Calculated properties

Compound  Symmetry  Theory  ion-clamped dielectric constant from the HSE06 hybrid functional
K4Ba5W7O28  P-4, #81  HSE06, on the structure from r2SCAN  2.89
Rb3Lu(PO4)2  P-3  HSE06, on the structure from r2SCAN  2.60
BeSO4  P-43n  HSE06, on the structure from r2SCAN+rVV10  2.04
HgZn2(PO4)2  P-1  HSE06, on the structure from r2SCAN  2.58
NiSi3P4  P-43m, #215  HSE06, on the structure from r2SCAN  13.98
Rb4Ba5W7O28  P2, #3  HSE06, on the structure from r2SCAN  2.82
RbTiF5  C2/m  HSE06, on the structure from r2SCAN  2.22
Cs2KLuF6  Fm-3m, #225  HSE06, on the structure from r2SCAN  2.11
Cs2NaLuF6  Fm-3m, #225  HSE06, on the structure from r2SCAN  2.19
wolframite-type ScNbO4  P2/c  HSE06, on the structure from r2SCAN+rVV10  4.60
Ba2Ca(BO3)2  R-3m, #166  HSE06, on the structure from r2SCAN  3.12
ordered CsBr0.5Cl2.5  P2_1/m, #11  HSE06, on the structure from r2SCAN+rVV10  3.01
KAsF6  P3m1, #156  HSE06, on the structure from r2SCAN+rVV10  1.82
Au2O(SeO3)2  Pba2, #32  HSE06, on the structure from r2SCAN  4.72
SrRe2O8  P2_1/c, #14  HSE06, on the structure from r2SCAN  2.55
NaBeF3  Cc  HSE06, on the structure from r2SCAN+rVV10  1.65